Calculated properties

Formula	Space group	Case	Method	Remark	Result
tetragonal Ag$_4$Mg$_5$Tl	P4/mmm	with the lattice vectors of Ag$_4$Mg$_5$Al	r²SCAN	-	calculated E$_{gap}$ 0.00 eV
rhombohedral Cu$_2$InGaO$_4$	R$\bar{3}$m	-	HSE06	-	cell volume per atom 12.3 Å^3/atom
C2ClNO	P-1	-	N12-SX	-	conduction-band effective mass 4.34 m_0
BaZnO2	P3121	-2.4% biaxial strain in the (10-10) plane, other dimensions held	DSH	-	calculated minimum vertical band gap 5.376 eV
orthorhombic BaYCuS$_2$Te	Cmcm	-	HSE06	-	calculated minimum vertical band gap 1.382 eV
rhombohedral AlGaSe$_2$Te	R3m	at 8 gigapascals	rev-vdW-DF2	-	cell volume per atom 20.6 Å^3/atom
tetragonal Sc$_5$Bi$_4$Se	I4/mmm	-	SevenNet-0 (machine-learned potential)	-	elastic constant C$_{44}$ 13.32 GPa; Hill-averaged Poisson ratio 0.365; polycrystalline longitudinal elastic wave velocity v$_l$ 3.445 km/s; polycrystalline shear wave velocity 1.586 km/s; elastic Debye temperature θ$_D$ 178.8 K
trigonal Pb$_5$ZnSTe$_5$	P3m1	-	HSE06	-	calculated minimum vertical band gap 1.459 eV; hole effective mass m$_h$* harmonically averaged over directions 0.926 m_0
CoPtPdNi5	P4/mmm	-	r²SCAN	-	DOS within ~0.2 eV of E$_F$ 0.980 states/eV per atom; degree of spin polarisation around E$_F$ -68.34 %; largest on-site spin moment 2.083 Bohr magnetons
monoclinic Sc$_6$As$_4$TeS	C2/m	-	r²SCAN+D3(BJ)-ATM	-	DOS within ~0.4 eV of E$_F$ 0.340 states/eV per atom
C2H6N10S2	P-1	at 4.5 GPa	HSE06+D3(BJ)	doubtful: the cell isn't fully relaxed; without LO-TO splitting	highest-frequency Γ mode without LO–TO splitting 3225 cm^-1
orthorhombic Cu$_2$SnO$_2$Te	Imm2	-	r²SCAN	-	formation energy per atom -0.41 eV/atom
orthorhombic AgAl	Cmmm	-	PET-OMAD-S (machine-learned potential)	-	formation energy per atom 0.08 eV/atom
monoclinic Ba$_2$SO	C2/m	P2/m ordering, 25% unlike pairs	PBEsol	-	cell volume per atom 25.2 Å^3/atom
orthorhombic WAlO$_4$	Cmmm	-	r²SCAN-L	-	DOS within ~0.2 eV of E$_F$ 0.173 states/eV per atom
rhombohedral Nb$_2$CoNiSi$_2$	R$\bar{3}$m	-	r²SCAN	-	crystallographic density D$_x$ 6.509 g/cm3; average nearest-neighbor distance 2.399 Å; a 3.808 Å; lattice constant c 21.92 Å; avg. NN distance at the Nb site (10 neighbors) 2.775 Å